Simulation summary

GLLB-SC run on RbCl (Pm-3m), +1% biaxial strain in the (110) plane, other dimensions held (remark: doubtful) finished: hole mass (harmonic mean over directions) = 1.786 m_e
PBE0@PBE run on M'-lutetium tantalate (P2/c) finished: calculated smallest direct gap = 7.079 eV